HSE06 + SOC run on Sr4Nb2O9 in P63/m, electrons finished: Seebeck coefficient at 600 K (doping 1e+18 per cm³) = -703 μV/K, Seebeck coefficient at 600 K (doping 1e+19 per cm³) = -505 μV/K, Seebeck coefficient at 600 K (doping 1e+20 per cm³) = -311 μV/K, Seebeck coefficient at 600 K (doping 1e+21 per cm³) = -135 μV/K